According to HSE06 ΔSCF on r2SCAN+rVV10 geometries, a C atom (in C12H34N4Zr; bonded to 3 H and N; C-N 1.45 Å) of reacted Zr(NEtMe)4 (turned into C12H34N4Zr (with H2 from the slab, on O)) on hydroxylated α-cristobalite SiO2(101) (single silanols, 4.9 OH/nm²) (coverage 0.61 per nm²) (remark: not checked against measurements; other products may be lower) has a core-level C 1s binding-energy shift (relative to C bonded to 3 H and N in gaseous Zr(NEtMe)4, a mean over 4 such atoms) of 1.21 eV.